Calculated properties

Crystal & Functional & Breaking C-I bond distance at the TS [Å] & Absolute value of the transition-state imaginary frequency, frozen slab [1/cm] & Transition-state net Bader charge of the adsorbate [e] & ZPE correction to the forward barrier [eV] \\
\hline
CH$_3$I_ads → CH$_3$_ads + I_ads on silicon-terminated tetragonal WSi$_2$(112) & rev-vdW-DF2 & 2.54 & 319 & -0.12 & -0.04 \\
I-transfer step from adsorbed CH$_3$I to the Co(0001) surface, CH$_3$I* → CH$_3$* + I* & rev-vdW-DF2 & 3.20 & 80 & -0.20 & -0.12 \\